Calculated properties

compound & space group & case & theory & remark & result \\
\hline
SiH(CH$_3$)$_3$* on Mo(110) at an acac precoverage of 2.3 nm⁻² & - & 1.75 nm² cell, acac: acetylacetonate & rev-vdW-DF2 & the layer has a lower arrangement that the search missed & C-Si bond length within the adsorbate 1.88 Å; Si-H bond length within the adsorbate 1.50 Å \\
amorphous Ga-Zn-O with Ga:Zn = 1:2 & - & H atom (neighbours Zn at 1.63 Å (which has 3 O), Zn at 1.90 Å (3 O); nearest O at 2.60 and 2.67 Å) at an O vacancy holding one H (charge -1; as H on metal; the missing O was bonded to 1 Ga and 3 Zn; nearest metals Zn at 1.8 Å, Zn at 1.9 Å, Ga at 2.3 Å, Zn at 2.4 Å and Zn at 3.3 Å) & LAK on r2SCAN geometries & such values missed their lab check, which had only other elements; a learned potential made the glass; metals trap two of the electrons, and in HSE06 such forms are almost never as stable as charge +1; includes a lasting rearrangement of the glass & quadrupole coupling C_Q of ²H 0.063 MHz; field-gradient asymmetry η 0.24 \\
rhombohedral perovskite AlLaO$_3$ & - & Zn diffusing interstitially, path: the lowest for long-range travel, charge +2 & GGA-PBEsol & not checked against measurements & migration barrier 0.98 eV \\
amorphous SiO$_2$ with an areal fluorine density of 4.1 atoms/nm² & - & etch step (*O)SiF3 + HCl(g) → *OH + SiClF3(g) (HCl breaking the last Si-O back bond; once the site has reacted with 2 HF), at the Si that starts bonded to F at 1.56, F at 1.57, F at 1.57 and O at 1.60 Å, whose 1.60 Å bond breaks, 1.45 nm² cell & r2SCAN+rVV10 & one patch of a glass that a learned potential made; one site of one small amorphous model; the surface is metastable, as it has a lower form & Si-Cl distance at the transition state (a bond that the reaction forms) 2.39 Å; O-H distance at the transition state (a bond that the reaction forms) 1.25 Å; Cl-H distance at the transition state (a bond that the reaction breaks) 1.52 Å; Si-O distance at the transition state (a bond that the reaction breaks) 1.74 Å; lower bound on the transition state's imaginary frequency 788 cm-1 \\
Hf(NEtMe)4 adsorbed on hydroxylated wurtzite ZnO(0001), with 5.6 bridging OH per nm² & - & coverage 0.69 per nm², intact & r2SCAN+rVV10 & the slab has an unscreened polarization field; a bond of the surface opens & deformation energy of the surface 1.77 eV; deformation energy of the adsorbate 2.53 eV; interaction energy of the deformed adsorbate and surface -7.14 eV; nonlocal dispersion term of the adsorption energy -1.05 eV \\
h-BN & P6$_3$/mmc, No. 194 & H$_\text{i}$-N$_\text{B}$, at the measured lattice, charge 0, spin 1/2, about Cs symmetry, nucleus: N with 1 H at 1.00 Å and 2 B at 1.42 Å, 2.41 Å from the atom with the most spin & r2SCAN on HSE06 geometries & the sign means little, as η is near 1 & quadrupole coupling eQVzz/h of ¹⁴N 1.86 MHz \\
clean (110)-oriented InP surface & - & surface In atom (bonded to 3 P, and to Cl of the adsorbate; 0.3 Å below the adsorbate-free surface's top heavy atom) beside reacted SiCl4 (split into Cl3Si (on P) and Cl (on In)), coverage 0.68 per nm² & r2SCAN on r2SCAN+rVV10 geometries & other products may be lower & Bader charge of In (ground state) 1.10 e; Bader charge of In (with the core hole, counting its charge) 1.28 e \\
fluorinated m-HfO$_2$($\bar{1}$11) at a coverage of 18.3 F atoms nm⁻² & - & N atom (bonded to N and C, and to Hf of the surface) of intact adsorbed benzotriazole, coverage 0.76 per nm² & r2SCAN ΔSCF on r2SCAN+rVV10 geometries & not checked against measurements; the surface is metastable, as it has a lower form; a bond of the surface opens & core-level N 1s binding-energy shift (relative to N bonded to N and C in gaseous benzotriazole) 1.99 eV; initial-state part of the N 1s shift (relative to N bonded to N and C in gaseous benzotriazole) 3.43 eV; final-state (screening) part of the N 1s shift (relative to N bonded to N and C in gaseous benzotriazole) -1.44 eV \\
Sn segregant at the N-terminated Ir(111)/TiN(111) coincidence interface & - & one solute atom per 1.02 nm², matched at 16:13 surface cells, rotated by 13.9°, TiN strained by 0.8% and 0.8% & GGA-PBEsol & the same calculation in r2SCAN missed its lab check; an idealized interface, with no sites tried inside the TiN & Rice-Wang change in the work of separation per solute atom (negative if embrittling) (solute on the Ir fracture surface) -1.42 eV \\
SiHCl$_3$* dissociation into SiCl$_3$* and H* on Si-terminated TaSi$_2$(10$\bar{1}$2) with 17.7 preadsorbed Ta atoms per nm² & - & 1.53 nm² cell & optB88-vdW//rev-vdW-DF2 & the same calculation in rev-vdW-DF2 missed its lab check on clean surfaces' barriers; an adsorbed state may be short-lived; it may split as it lands; the layer has a lower arrangement that the search missed; the surface itself rearranges; the path may rise further; only an estimate, as no saddle converged & activation barrier from the adsorbed reactant 0.31 eV \\
beta-N$_4$Si$_3$ & P6$_3$/m, No. 176 & V$_\text{N}$-Al$_\text{Si}$, on the N site with 3 Si neighbours at a mean 1.73 Å, net spin 0 μB at charge +2 and 1 μB at charge +1 & HSE & one charge is never the lowest (negative U) & mass-weighted displacement ΔQ between the charge states (+2/+1) 4.22 amu^½ Å; largest displacement of an atom between the charge states (+2/+1) 0.48 Å \\
single Mn impurity in porous organosilicate glass (SiCOH) with methyl groups numbering two-thirds of the Si atoms & - & charge +1, mean over cells & DD-PBE0 on r2SCAN geometries & not checked against measurements; the glass is a bond-switching model; a lower path may be missing & barrier to migrate 10 Å from its lowest site 0.68 eV \\
amorphous In-Zn-O with In:Zn = 1:3 & - & Zn atom (bonded to 4 O at 1.98 to 2.04 Å), defect-free, quenched sample 6 & r2SCAN with semicore states & such values missed their lab check; a learned potential made the glass & quadrupole coupling C_Q of ⁶⁷Zn 19.0 MHz \\
single Ir adatom at a close-packed step of Nb(110) & - & - & transition-state theory on r2SCAN+rVV10 with PBEsol's prefactor & this method missed its lab check on barriers; the adatom is metastable, as it's lower once it enters or rearranges the surface; the program warned about an electronic state; the slab's magnetism may be an artefact; the prefactor is assumed, and may be tenfold off & rate per path of descending the step by exchange (25 °C) 1.3e+06 s⁻¹; rate per path of descending the step by exchange (100 °C) 2e+07 s⁻¹; rate per path of descending the step by exchange (250 °C) 4.7e+08 s⁻¹; rate per path of descending the step by exchange (400 °C) 2.7e+09 s⁻¹ \\
amorphous Ga-Zn-O with Ga:Zn = 2:1 & - & O atom (bonded to 2 Ga and 1 Zn; 3.05 Å from the defect) at an O vacancy holding one H (charge +1; as H on metal; the missing O was bonded to 2 Ga and 2 Zn; nearest metals Zn at 1.9 Å, Ga at 1.9 Å, Zn at 2.4 Å, Ga at 2.4 Å and Zn at 3.4 Å) & r²SCAN & such values missed their lab check; a learned potential made the glass & quadrupole coupling C_Q of ¹⁷O 5.26 MHz; field-gradient asymmetry η 0.69 \\
GaN(10$\bar{1}$0), clean surface & - & band of the antisymmetric Ga-N stretch of N bonded to three Ga and Mo (the 3rd highest in wavenumber of 3 such; one mode per cell) at the reacting site after the step MoO2Cl2 → MoO2Cl* + Cl*, 1.0 nm² cell & GGA-PBEsol & the product may have lower forms & mean length of the stretching bonds 2.024 Å \\
Ir(111) with no preadsorbed species & - & band of the skeletal bend at N bonded to two C, Hf and Ir (mixed with the skeletal bend at Hf bonded to three Ir and three N; the lower in wavenumber of 2 such; 2 modes per cell) at the reacting site after the step Hf(NMe2)4 → Hf(NMe2)3* + NMe2*, 1.0 nm² cell & rev-vdW-DF2 & not checked against measurements; the product may have lower forms & infrared intensity (per cell, field normal to the surface) 2.3 km/mol \\
gaseous GeCl2(OH2) & - & name: aquadichlorogermanium & binary-encounter-Bethe (BEB) theory on G0W0 levels//ωB97X-D3(BJ) & this method missed its lab check & peak total electron-impact ionization cross section 13.1 Å² \\
bare a-Al$_2$O$_3$ & - & surface Al atom (bonded to 3 O, and to C of the adsorbate; level with the adsorbate-free surface's top heavy atom) beside intact adsorbed InMe3, coverage 0.90 per nm² & HSE06 ΔSCF on r2SCAN+rVV10 geometries & its lab check passed, but had no case like this; one small patch, and a learned potential made the glass; partly dissociated, with a bond stretched by over 18%; its calibration, in a metal, may not carry over; at best metastable, as a reacted form is lower & core-level Al 2p3/2 binding energy (from the vacuum level of the adsorbate-free surface, calibrated to one measured line) 78.74 eV \\
MgO & - & V$_\text{Mg}$-N$_\text{O}$, charge -1, spin 1, about C2v symmetry, nucleus: Mg with 5 O at 2.03 to 2.15 Å and 1 N at 2.19 Å, 2.19 Å from the atom with the most spin, mean of 4 alike & HSE & the isotropic part lacks core polarization & isotropic ²⁵Mg hyperfine coupling a 1.47 MHz; axial ²⁵Mg hyperfine coupling b (A∥ = a + 2b) -0.56 MHz \\
4H-CSi & - & Ti$_\text{Si}$-Mg$_\text{Si}$, 4H polytype, charge 0, spin 1, on the quasi-cubic site of Si and the quasi-cubic site of Si, about C1 symmetry, nucleus: Si with 4 C at 1.84 to 1.88 Å, 3.78 Å from the atom with the most spin & HSE & the ground state is unsure & net spin on the atom (in its Voronoi cell) -0.001 electrons; net s spin on the atom (in its PAW sphere) -0.003 electrons; net p spin on the atom (in its PAW sphere) -0.006 electrons; net d spin on the atom (in its PAW sphere) 0.008 electrons \\
AlN & P6$_3$mc, No. 186 & Al-site C at a c-type TSD, Burgers vector [0001], line along [0001], lowest core structure found, one defect per 10.0 Å of line & r²SCAN & - & distance from C to its nearest atom (at the core, charge +1) 1.32 Å; Löwdin charge of C (at the core, charge +1) 0.45 e; distance of its best site from the core's centre (charge +1) 1.1 Å; excess Voronoi volume of its best site in the clean core (charge +1) 11.7 % \\
amorphous In-Ga oxide (In:Ga = 1:1) & - & O atom (neighbours Ga at 1.90 Å (which has 4 O), Ga at 1.93 Å (4 O), Ga at 1.98 Å (5 O); 2.38 Å from the defect) at an O vacancy (charge 0; the missing O was bonded to 3 Ga; nearest metals Ga at 1.5 Å, Ga at 1.6 Å, Ga at 2.4 Å, In at 3.4 Å and Ga at 3.4 Å) & r²SCAN & such values missed their lab check; a learned potential made the glass & quadrupole coupling C_Q of ¹⁷O 4.77 MHz; field-gradient asymmetry η 0.46 \\
amorphous In-Ga-O with In:Ga = 1:5 & - & Ga atom (bonded to 4 O; to 5 O without the defect; 2.77 Å from the defect) at interstitial H (charge -1; as H on metal; nearest metals In at 1.8 Å, In at 2.0 Å, Ga at 2.8 Å, Ga at 2.8 Å and In at 3.2 Å) & r²SCAN & not checked against measurements; a learned potential made the glass; usually not the lowest form at this charge; includes a lasting rearrangement of the glass; without the cell's charged background, about 0.2 eV higher per unit of positive charge; with the core hole its sign may differ & initial-state Ga 1s binding-energy shift (relative to its element's mean in the defect-free film) -0.02 eV; initial-state Ga 1s binding-energy shift (relative to the same atom without the defect) -0.10 eV \\